According to r2SCAN+rVV10, wurtzite-structure Al0.75Sc0.25N containing 2.08 at.% magnesium and 2.08 at.% zirconium relative to total cations (stress-free, one quasi-random Al34Sc12ZrMgN48 cell, single domain) has a clamped-ion piezoelectric constant e33 of -0.50 C/m², an internal-strain part of the piezoelectric constant e33 of 2.77 C/m² and a clamped-ion elastic constant C33 of 381 GPa.
According to r2SCAN+rVV10, wurtzite-structure GaN with 16.7% of its cation sites occupied by B ((0001) film at +1% biaxial strain, one quasi-random Ga40B8N48 cell, single domain) (remark: linear only in small strains; functionals disagree widely) has a clamped-ion piezoelectric constant e33 of -0.84 C/m² and an internal-strain part of the piezoelectric constant e33 of -0.28 C/m².